Computed values

r2SCAN run on amorphous oxide of Ga and Zn in the atomic ratio 1:5, Zn atom (bonded to 4 O; 3.91 Å from the defect) at interstitial H (charge -1; as H on metal; nearest metals Zn at 1.6 Å, Zn at 1.7 Å, Zn at 2.4 Å, Zn at 2.4 Å and Zn at 3.0 Å) (remark: such values missed their lab check; a learned potential made the glass; usually not the lowest form at this charge) finished: ⁶⁷Zn quadrupole coupling C_Q (eQV_zz/h) = 26.4 MHz, electric field gradient asymmetry parameter = 0.87
LAK on r²SCAN geometries run on amorphous In-Zn oxide (In:Zn = 1:5), Zn atom (bonded to 3 O; to 4 O without the defect; 2.25 Å from the defect) at an O vacancy (charge +2; the missing O was bonded to 4 Zn; nearest metals Zn at 2.0 Å, Zn at 2.1 Å, Zn at 2.3 Å, Zn at 2.5 Å and Zn at 3.3 Å) (remark: such values missed their lab check; a learned potential made the glass; includes a lasting rearrangement of the glass) finished: ⁶⁷Zn quadrupole coupling C_Q (eQV_zz/h) = 49.6 MHz